Computed values

At the RPBE ΔSCF on r2SCAN+rVV10 geometries level, a surface Ru atom (bonded to 9 Ru, and to Si of the adsorbate; level with the adsorbate-free surface's top heavy atom) beside reacted SiH3 (split into SiH (on Ru) and 2 × H (on Ru)) on bare Ru(0001) surface (θ = 0.99 nm⁻²) (remark: its lab check passed, but had no case like this; other products may be lower) shows a Ru 3d5/2 BE (vs. E_F, one-point calibration to experiment) of 279.59 eV and a ΔE_B(Ru 3d5/2) relative to the substrate line of -0.40 eV.